{"formula": "wurtzite-derived zinc silicon nitride", "case": "Au on the Si site, substitution level 1/8", "xc": "LDA", "calculated widest band gap in the vicinity of the Fermi level [eV]": 1.703, "calculated occupied-unoccupied gap [eV]": 0.066}
{"formula": "orthorhombic RbKAlF₅", "sg": "Pmmm, #47", "case": "neutral Al-site vacancy, 32-site supercell", "xc": "DD-PBE0", "calculated widest band gap in the vicinity of the Fermi level [eV]": 5.425, "calculated occupied-unoccupied gap [eV]": 2.470, "total spin magnetic moment of the cell [μB]": 3, "largest single-site spin moment (m_max) [μB]": 0.756}